When Ta2NbW (P4/mmm) is calculated with r2SCAN meta-GGA, the unscreened intraband plasma energy is 8.36 eV, the minimum Drude plasma frequency over polarization directions is 8.28 eV, the lowest bulk plasmon energy is 23.05 eV, the localized surface plasmon resonance quality factor −ε_1/ε_2 at 633 nm is 0.13, the α_s (opaque sample) is 34 % and the VLT (10 nm film) is 29 %. When tetragonal VCo6Si (P4/mmm, No. 123) is calculated with r2SCAN meta-GGA, the unscreened intraband plasma energy is 3.88 eV, the minimum Drude plasma frequency over polarization directions is 3.59 eV, the lowest bulk plasmon energy is 17.24 eV, the localized surface plasmon resonance quality factor −ε_1/ε_2 at 633 nm is 0.19, the α_s (opaque sample) is 36 % and the VLT (10 nm film) is 14 %. We ran r2SCAN meta-GGA on tetragonal Zr2Ni9Al (P4/mmm, No. 123) and found that its unscreened intraband plasma energy is 2.40 eV, its minimum Drude plasma frequency over polarization directions is 2.17 eV, its lowest bulk plasmon energy is 15.50 eV, its localized surface plasmon resonance quality factor −ε_1/ε_2 at 633 nm is 0.15, its α_s (opaque sample) is 39 % and its VLT (10 nm film) is 15 %. When orthorhombic MnRu3Ga2 (Cmmm, No. 65) is calculated with r2SCAN meta-GGA, the unscreened intraband plasma energy is 4.36 eV, the minimum Drude plasma frequency over polarization directions is 3.22 eV, the lowest bulk plasmon energy is 19.80 eV, the α_s (opaque sample) is 42 %, the VLT (10 nm film) is 29 % and the width of the photon-energy range with hyperbolic dispersion is 0.00 eV. When tetragonal Ag2ZrIn (P4mm, No. 99) is calculated with r2SCAN meta-GGA, the unscreened intraband plasma energy is 4.89 eV, the lowest bulk plasmon energy is 11.08 eV, the α_s (opaque sample) is 44 %, the VLT (10 nm film) is 30 %, the width of the photon-energy range with hyperbolic dispersion is 0.00 eV and the ⟨ε_2^inter⟩ (800–2500 nm) is 26. When orthorhombic Y2PdGe6 (Amm2, No. 38) is calculated with r2SCAN meta-GGA, the unscreened intraband plasma energy is 4.08 eV, the minimum Drude plasma frequency over polarization directions is 2.40 eV, the lowest bulk plasmon energy is 15.49 eV, the localized surface plasmon resonance quality factor −ε_1/ε_2 at 633 nm is 0.14, the α_s (opaque sample) is 38 % and the VLT (10 nm film) is 22 %. We ran r2SCAN meta-GGA on Sr2Rh4PdSn3 (P-4m2) and found that its unscreened intraband plasma energy is 2.50 eV, its minimum Drude plasma frequency over polarization directions is 1.77 eV, its lowest bulk plasmon energy is 12.37 eV, its localized surface plasmon resonance quality factor −ε_1/ε_2 at 633 nm is 0.17, its α_s (opaque sample) is 42 % and its VLT (10 nm film) is 30 %. We ran r2SCAN meta-GGA on orthorhombic YSc2Pt (Cmcm, No. 63) and found that its unscreened intraband plasma energy is 1.98 eV, its minimum Drude plasma frequency over polarization directions is 1.83 eV, its lowest bulk plasmon energy is 12.11 eV, its localized surface plasmon resonance quality factor −ε_1/ε_2 at 633 nm is 0.02, its α_s (opaque sample) is 48 % and its VLT (10 nm film) is 33 %. When orthorhombic Ca2NiIrZn (Imm2, No. 44) is calculated with r2SCAN meta-GGA, the unscreened intraband plasma energy is 3.93 eV, the minimum Drude plasma frequency over polarization directions is 3.20 eV, the localized surface plasmon resonance quality factor −ε_1/ε_2 at 633 nm is 0.15, the α_s (opaque sample) is 47 %, the VLT (10 nm film) is 34 % and the ⟨ε_2^inter⟩ (800–2500 nm) is 26. When tetragonal La8Al (I4/mmm, No. 139) is calculated with r2SCAN meta-GGA, the unscreened intraband plasma energy is 3.38 eV, the minimum Drude plasma frequency over polarization directions is 3.08 eV, the lowest bulk plasmon energy is 9.71 eV, the localized surface plasmon resonance quality factor −ε_1/ε_2 at 633 nm is 0.73, the α_s (opaque sample) is 26 % and the VLT (10 nm film) is 19 %. We ran r2SCAN+rVV10 on tetragonal La4SiTe3 (I4/mmm, No. 139) and found that its unscreened intraband plasma energy is 3.58 eV, its minimum Drude plasma frequency over polarization directions is 3.11 eV, its lowest bulk plasmon energy is 13.81 eV, its α_s (opaque sample) is 63 %, its VLT (10 nm film) is 51 % and its width of the photon-energy range with hyperbolic dispersion is 0.00 eV. We ran r2SCAN meta-GGA on orthorhombic Y2RuIrGa4 (Amm2, No. 38) and found that its unscreened intraband plasma energy is 4.20 eV, its minimum Drude plasma frequency over polarization directions is 3.48 eV, its lowest bulk plasmon energy is 16.00 eV, its α_s (opaque sample) is 42 %, its VLT (10 nm film) is 30 % and its width of the photon-energy range with hyperbolic dispersion is 0.00 eV. We ran r2SCAN meta-GGA on SrPt2In2 (I4/mmm) and found that its unscreened intraband plasma energy is 5.85 eV, its minimum Drude plasma frequency over polarization directions is 5.48 eV, its lowest bulk plasmon energy is 11.73 eV, its localized surface plasmon resonance quality factor −ε_1/ε_2 at 633 nm is 0.73, its α_s (opaque sample) is 35 % and its VLT (10 nm film) is 42 %. We ran r2SCAN meta-GGA on Pd12In3Sb (P4/mmm) and found that its unscreened intraband plasma energy is 3.65 eV, its minimum Drude plasma frequency over polarization directions is 3.10 eV, its localized surface plasmon resonance quality factor −ε_1/ε_2 at 633 nm is 0.28, its α_s (opaque sample) is 36 %, its VLT (10 nm film) is 17 % and its width of the photon-energy range with hyperbolic dispersion is 0.00 eV. When tetragonal ScZr2ZnO (P4/mmm, No. 123) is calculated with r2SCAN meta-GGA, the unscreened intraband plasma energy is 3.54 eV, the minimum Drude plasma frequency over polarization directions is 3.29 eV, the lowest bulk plasmon energy is 9.23 eV, the α_s (opaque sample) is 45 %, the VLT (10 nm film) is 22 % and the width of the photon-energy range with hyperbolic dispersion is 0.00 eV. We ran r2SCAN meta-GGA on hexagonal Au7Ga3 (P63mc, No. 186) and found that its unscreened intraband plasma energy is 4.98 eV, its minimum Drude plasma frequency over polarization directions is 4.22 eV, its localized surface plasmon resonance quality factor −ε_1/ε_2 at 633 nm is 0.63, its α_s (opaque sample) is 29 %, its VLT (10 nm film) is 19 % and its width of the photon-energy range with hyperbolic dispersion is 0.00 eV. When tetragonal La2RhTl8 (P4/mmm, No. 123) is calculated with r2SCAN meta-GGA, the unscreened intraband plasma energy is 4.20 eV, the minimum Drude plasma frequency over polarization directions is 3.45 eV, the lowest bulk plasmon energy is 10.85 eV, the localized surface plasmon resonance quality factor −ε_1/ε_2 at 633 nm is 0.76, the α_s (opaque sample) is 30 % and the VLT (10 nm film) is 27 %. We ran r2SCAN meta-GGA on tetragonal Sc5CoZn4 (P4/mmm, No. 123) and found that its unscreened intraband plasma energy is 4.05 eV, its minimum Drude plasma frequency over polarization directions is 3.34 eV, its lowest bulk plasmon energy is 13.49 eV, its α_s (opaque sample) is 49 %, its VLT (10 nm film) is 31 % and its width of the photon-energy range with hyperbolic dispersion is 0.00 eV. We ran r2SCAN meta-GGA on orthorhombic PtAgAu2 (Cmmm, No. 65) and found that its unscreened intraband plasma energy is 6.49 eV, its minimum Drude plasma frequency over polarization directions is 6.02 eV, its lowest bulk plasmon energy is 22.16 eV, its localized surface plasmon resonance quality factor −ε_1/ε_2 at 633 nm is 0.52, its α_s (opaque sample) is 32 % and its VLT (10 nm film) is 28 %. When hexagonal Hf4SnC2S (P-6m2, No. 187) is calculated with r2SCAN meta-GGA, the unscreened intraband plasma energy is 4.00 eV, the minimum Drude plasma frequency over polarization directions is 2.38 eV, the lowest bulk plasmon energy is 19.89 eV, the localized surface plasmon resonance quality factor −ε_1/ε_2 at 633 nm is 0.14, the α_s (opaque sample) is 46 % and the VLT (10 nm film) is 32 %. When tetragonal EuOsRhSi2 (I-4m2, No. 119) is calculated with r2SCAN meta-GGA, the unscreened intraband plasma energy is 3.67 eV, the minimum Drude plasma frequency over polarization directions is 3.32 eV, the lowest bulk plasmon energy is 16.60 eV, the α_s (opaque sample) is 49 %, the VLT (10 nm film) is 30 % and the width of the photon-energy range with hyperbolic dispersion is 0.00 eV. We ran r2SCAN meta-GGA on cubic Mn6Ni16As7 (Fm-3m, No. 225) and found that its unscreened intraband plasma energy is 2.31 eV, its localized surface plasmon resonance quality factor −ε_1/ε_2 at 633 nm is 0.09, its α_s (opaque sample) is 43 %, its VLT (10 nm film) is 29 % and its ⟨ε_2^inter⟩ (800–2500 nm) is 45. When hexagonal Zr5Pb3As (P63/mcm, No. 193) is calculated with r2SCAN meta-GGA, the unscreened intraband plasma energy is 2.76 eV, the minimum Drude plasma frequency over polarization directions is 2.41 eV, the lowest bulk plasmon energy is 16.22 eV, the α_s (opaque sample) is 48 %, the VLT (10 nm film) is 26 % and the width of the photon-energy range with hyperbolic dispersion is 0.00 eV. When SrMg2In3 (P63/mmc) is calculated with r2SCAN meta-GGA, the unscreened intraband plasma energy is 4.26 eV, the minimum Drude plasma frequency over polarization directions is 3.19 eV, the lowest bulk plasmon energy is 11.05 eV, the localized surface plasmon resonance quality factor −ε_1/ε_2 at 633 nm is 1.2, the α_s (opaque sample) is 23 % and the VLT (10 nm film) is 22 %.